## zinc-blende ZnS (F-43m), Si_S center
hybrid DFT (HSE06) results
(−/2−) thermodynamic transition level above the valence band edge: 2.68 eV
(−/2−) thermodynamic transition level below the conduction band edge: 0.70 eV

## chalcopyrite GaAlP2, (110)-oriented surface, terminated by GaAlP2 over GaAlP2
DFT (r2SCAN) results
Δz of surface P (positive away from the slab center): 0.18 Å
Δz of surface Ga (positive away from the slab center): -0.42 Å
Δz of surface Al (positive away from the slab center): -0.43 Å

## TaVO4 (I41md), (110)-oriented surface, terminated by 2 O over TaV, from the bulk band edges
r²SCAN+U results
ionization potential: 6.38 eV

## ScAlN2 (Pmc21), Fe_Sc center, in the growth that favours it most
r²SCAN with HSE06 band edges results
formation energy (EF = Eg/2): 0.55 eV